{"formula": "Bi2GaAsTe6", "sg": "R3", "xc": "HSE06", "computed least direct gap [eV]": 0.89}